amorphous Al2O3 on the (001) surface of bixbyite In2O3, O atom (bonded to 1 Al at 1.80 Å and 2 In at 2.08 to 2.14 Å; 2.9 Å from the defect's centre; 0.1 Å into the amorphous Al2O3 from the interface) at an O vacancy with added Cl (charge +1; 2.5 Å into the bixbyite In2O3 from the interface) in a stack by hybrid DFT (HSE06) (remark: one small model of the interface; includes a wider rearrangement of the stack) -> ground-state intrinsic atomic orbital charge q_IAO of O -0.87 e
amorphous HfO2 on an amorphous InGa3Zn2O8 substrate, O atom (bonded to 2 Ga at 1.81 to 1.88 Å and 1 Zn at 1.93 Å; 3.2 Å from the defect's centre; 5.6 Å into the amorphous InGa3Zn2O8 from the other interface) at an O vacancy with added N (charge -1; 6.2 Å into the amorphous InGa3Zn2O8 from the interface) in a stack by hybrid DFT (HSE06) (remark: one small model of the interface; includes a wider rearrangement of the stack) -> ground-state intrinsic atomic orbital charge q_IAO of O -0.93 e
monoclinic HfO2(001) on amorphous SiO2, O atom (bonded to 1 H at 0.96 Å and 3 Hf at 2.18 to 2.25 Å; bonded to the added H; 5.9 Å into the monoclinic HfO2 from the interface) at interstitial H (charge +1; 5.6 Å into the monoclinic HfO2 from the interface) in a stack by hybrid DFT (HSE06) (remark: one small model of the interface) -> ground-state intrinsic atomic orbital charge q_IAO of O -0.72 e
model 3 of the SiO2/Si(001) interface, O atom (bonded to 2 Si at 1.62 to 1.65 Å with an angle of 134°; 3.0 Å from the defect's centre; 1.3 Å into the amorphous SiO2 from the interface) at a Si dangling bond (backed by three Si, a centre of the Pb family) with B in place of the Si (charge 0; 1.2 Å into the Si from the interface) in a stack by hybrid DFT (HSE06) (remark: one small model of the interface) -> ground-state intrinsic atomic orbital charge q_IAO of O -0.91 e